DFT-r2SCAN gives neutral H at an interstitial site in Zn₁₅Rh (P312, trigonal) (48-atom supercell) a density of states N(E) averaged over approximately E_F ± 0.4 eV of 0.210 states/eV per atom.

DFT (LDA) gives an ultrathin sheet of AlSiTe (R3̄m, rhombohedral) (1-layer-thick film) a conduction band minimum below the vacuum level of 3.52 eV.